Simulation summary

According to DFT (r2SCAN), a Zn atom (bonded to 4 O; 3.01 Å from the defect) at an O vacancy holding one H (charge -1; as H on metal; the missing O was bonded to 2 In, 1 Ga and 1 Zn; nearest metals In at 1.9 Å, Ga at 1.9 Å, Zn at 2.0 Å, In at 2.7 Å and Ga at 3.6 Å) in amorphous InGaZnO4 (cooled at 270 K/ps) (remark: such values missed their lab check; a learned potential made the glass; it may ionize in a larger cell; metals trap two of the electrons, and in HSE06 such forms are almost never as stable as charge +1) has a quadrupole coupling C_Q of ⁶⁷Zn of 23.9 MHz and a field-gradient asymmetry η of 0.85.